When La2O2Te (I4/mmm, No. 139) is calculated with r2SCAN, the calculated band-gap energy is 2.5 eV.